Calculated properties

rhombohedral Ba2PtCu(0001) [R3m], terminated by Ba over PtCu / r2SCAN+rVV10 / work function 2.6 eV